DFT results

At the DFT-r2SCAN level, TaSbAs (#129) shows a ΔEf of -0.1 eV/atom.
At the r2SCAN+rVV10 level, Cd2Br3 (P-3m1) shows a net magnetization of 0.0 μB per atom.
At the DFT-r2SCAN level, Nd2PO2Cl (P21/m) shows a ΔEf of -2.9 eV/atom.
According to DFT-r2SCAN, strontium palladium oxide (Sr4PdO6) (#167) has an average volume per atom of 15 Å³/atom.
According to r2SCAN+rVV10, the (010) surface plane of zinc zirconium titanium nitride (Zn2ZrTiN4) (#7) has a CBM depth below vacuum (semi-local functional) of 3.02 eV and a semilocal ionization energy of 4.87 eV.
At the DFT-r2SCAN level, ScCu4Al6Si2 (Immm) shows a ΔEf of -0.2 eV/atom.
According to the RPA on the rivals' mixture (on PBEsol's orbitals), thallium zinc fluoride (Tl3ZnF5) (#1) has an energy relative to the competing phase assemblage in the random-phase approximation of 41 meV/atom.
According to DFT-HSE06, strontium osmium oxide (SrOsO5) (#57) has a calculated direct gap Eg^dir of 2.61 eV.